We ran vdW-DF-cx on VSnGe₂ in P4̄m2 and found that its V/N is 26.2 Å3/atom.
We ran PBEsol on MnKNaF₄ in I4mm and found that its V/N is 15.5 Å3/atom.